[DFT-HSE06] 4H-SiC in P63mc, Cl on C's site, 4H polytype, charge 0, spin 1/2, on the hexagonal site of C, about Cs symmetry, nucleus: Si with 4 C at 1.88 to 1.91 Å and 1 Si at 2.64 Å, 2.64 Å from the atom with the most spin, mean of 2 alike: integrated spin magnetization in the atom's Voronoi volume = 0.058 electrons, s-orbital spin population in the atom's PAW sphere = 0.003 electrons, atomic p spin population ρ_p (PAW sphere) = 0.001 electrons, d-projected spin magnetization within the atom's PAW sphere = 0.015 electrons